First-principles data

| crystal | symmetry | system | method | remark | result |
|---|---|---|---|---|---|
| hydroxylated (1-102) surface of α-Al2O3 with OH coverages of 4.1 nm⁻² (terminal) and 4.1 nm⁻² (bridging) | - | F atom (bonded to Al of the surface; accepting 2 H bonds from O) of reacted HF (split into F (on Al) and H (on O)), adsorbed at an areal density of 0.82/nm² | HSE06 ΔSCF on r²SCAN+rVV10 geometries | not checked against measurements; other products may be lower | EB(F 1s) − EB(F 1s, F bonded to H in HF gas) -4.54 eV |
| amorphous gallium zinc oxide with an atomic Ga:Zn ratio of 5:1 | - | O atom (neighbours Ga at 1.83 Å (which has 4 O), Ga at 1.91 Å (4 O), Zn at 1.99 Å (4 O); 2.49 Å from the defect) at interstitial H (charge -1; as H on metal; nearest metals Ga at 1.6 Å, Ga at 2.3 Å, Ga at 2.8 Å, Ga at 2.9 Å and Zn at 3.0 Å) | HSE06 on r²SCAN geometries | such values missed their lab check; a learned potential made the glass; usually not the lowest form at this charge | ¹⁷O quadrupole coupling constant (C_Q) 6.28 MHz; asymmetry parameter η of the electric field gradient tensor 0.73 |
| B/P co-doped amorphous silica (3 B and 2 P per 14 Si, Si28B6P4O75 supercell) | - | reaction P-O + HCl → P-Cl + H-O of one molecule with one P-O bond, at a single typical bond 1.57 Å long, where the attacked phosphorus has 4 P–O bonds and the leaving oxygen has 1 O–P and 1 O–Si bonds 123° apart | r²SCAN on r²SCAN+rVV10 geometries | the same calculation in r2SCAN+rVV10 missed its lab check on reaction energies; the glass is a bond-switching model | net reaction energy E_rxn (reference: molecule in vacuum and empty glass matrix, negative values favorable) 0.95 eV |
| bare m-HfO2(001) surface | - | C atom (bonded to H and 2 O, and to O of the surface) of intact adsorbed HCOOH, adsorbed at an areal density of 0.95/nm² | r²SCAN+rVV10 | the surface is metastable, as it has a lower form; at best metastable, as a reacted form is lower; a bond of the surface opens | bonded C–H distance 1.09 Å; minimum C–O bond length 1.34 Å; longest C-O bond distance 1.47 Å; length of the C-O bond to the substrate 1.40 Å; vertical offset Δz from the highest non-H atom of the pre-adsorption surface 0.9 Å |
| stepped W(110) surface with a single Al adatom at a close-packed step | - | - | transition-state theory on r²SCAN+rVV10 | this method missed its lab check on barriers; the slab's magnetism may be an artefact | hopping rate per path along the step edge, at its foot, at 25 °C 2000 s⁻¹; hopping rate per path along the step edge, at its foot, at 100 °C 150000 s⁻¹; hopping rate per path along the step edge, at its foot, at 250 °C 2.2e+07 s⁻¹; hopping rate per path along the step edge, at its foot, at 400 °C 3.4e+08 s⁻¹ |
| interstitially incorporated Sb in H-containing amorphous SiBCN (8% H) | - | ground-state site in each structural model, averaged over models | HSE06 on r²SCAN geometries | not checked against measurements; the glass is a bond-switching model; the guest binds to a flaw of the glass in some cells; inside a band | transition level (4+/3+) above Ev -0.72 eV |
| a Ga vacancy near the interface of pseudomorphic Al0.25Ga0.75N on GaN(0001) | - | 3.6 Å into the GaN from interface 1, the Ga face, (0001), of GaN against Al0.25Ga0.75N, at a site bonded to 4 N | TASK | one site in one model; a metastable level in HSE06; a broken-symmetry spin state; the same calculation in HSE06 missed its lab check | (+1/0) charge transition level above the VBM of GaN 0.07 eV |
| transition state of the gas-phase abstraction Cu(P(CH3)3)(acac) + O → Cu(P(CH2)(CH3)2)(acac) + OH | - | triplet path; acac: acetylacetonate | ωB97X-D3(BJ) | - | length of the C-H bond being cleaved 1.35 Å; Mayer bond index of the breaking C···H bond 0.49; forming O–H bond length 1.17 Å; Mayer bond order (MBO) of the O–H bond being formed 0.51 |
| the gas-phase protolysis Ti(CH3O)3F + CH3OH → Ti(CH3O)4 + HF | - | - | ωB97X-D3(BJ) | - | S(TS) − S(separated reactants) at 298 K and 1 bar on the singlet spin surface -171.1 J/(mol K); ΔE_ZPE (singlet TS minus separated reactants) -3.0 kJ/mol |
| SiGe (F-43m) with V on 1.56% of the Si sites (3.7×10²⁰ cm⁻³) | - | ordered alloy, periodic array of neutral dopants, at the undoped r2SCAN lattice, no spin-orbit coupling | LAK on r²SCAN geometries | the same calculation in HSE06 missed its lab check | rigid-band m*_opt of the dopant-free host at matched hole concentration 0.314 mₑ; unscreened ħω_p (undoped host, rigid bands, same hole concentration) 1.27 eV |
| pristine (111) facet of Rh | - | ordered monolayer of the carboxylic acid C9H18O2 (R-COOH → RCOO* + ½ H2, R = octyl), Γ = 5.36 molecules nm⁻², 1/cell | r²SCAN+rVV10 on rev-vdW-DF2 geometries | not checked against measurements | ΔE_rxn per molecule (vs uncoated surface + gas, negative if favourable) -1.59 eV; work function of the unfunctionalized surface 5.25 eV |
| 2H-WSe2 (P63/mmc) with V on 12.5% of the W sites (2.0×10²¹ cm⁻³) | - | bulk layered crystal, periodic array of neutral dopants, at the undoped r2SCAN+rVV10 lattice, no spin-orbit coupling | LAK on r²SCAN+rVV10 geometries | not checked against measurements | change in VBM energy due to doping, with the host atom cores as reference 0.219 eV; remaining spectral weight at the top of the valence band 87 %; projection of the VBM state onto V 24 %; VBM exchange splitting ΔEex (minority − majority) 0.251 eV; CBM energy of the doped crystal relative to the pristine CBM, after alignment at the host cores 0.077 eV; unfolded weight at the conduction band edge Ec 97 % |
| Si(100)-(2×1) slab fully Cl-capped at the dimers, one Cl per dimer atom | - | etch step (*Si)2(*SiCl)SiCl + Br(g) → Si-Br-Si, with the radical bridging the two atoms whose bond has parted (Br• breaking the Si-Si dimer bond), periodic surface cell, 1.18 nm² in area | rev-vdW-DF2//r²SCAN+rVV10 | not checked against measurements; without the halogen atom's spin-orbit coupling | adsorption energy E_ads prior to reaction, with negative values for exothermic adsorption -0.30 eV |
| ordered Hf0.5Zr0.5O2 | Pc, #7 | Sc_Hf center, polar orthorhombic phase, Hf and Zr in alternate (001) planes, charge +1, spin 1, about C1 symmetry, nucleus: Zr with 7 O at 2.10 to 2.24 Å, 2.16 Å from the atom with the most spin | HSE06 | a lower, rearranged state exists; the isotropic part is numerically unsure by about 3 MHz; the isotropic part lacks core polarization | isotropic hyperfine parameter a for zirconium-91 6.39 MHz |
| (0001)-oriented β-Si3N4 with 6.0 NH2 and 6.0 NH surface species per nm² | - | band of the bend of NH bonded to two Si (the 2nd highest in wavenumber of 3 such; 2 modes per cell) at the reacting site after the step N-H* + Si(nPr)Cl3 → N-Si(nPr)Cl2* + HCl, computational cell 1.5 nm² in area | PBEsol | such values missed their lab check in r2SCAN+rVV10; the product may have lower forms | intensity-weighted ⟨ν̃_harm⟩ 1161 1/cm |
| bixbyite yttrium oxide | - | Va_O-Va_Y complex, charge 0, spin 1/2, on the Y site with 6 O at a mean 2.28 Å, about C1 symmetry, nucleus: O with 3 Y at 2.12 to 2.22 Å, 3.28 Å from the atom with the most spin | DD-PBE0 on HSE06 geometries | this charge is never the stable one; the sign means little, as η is near 1 | eQV_zz/h at the ¹⁷O nucleus -1.39 MHz |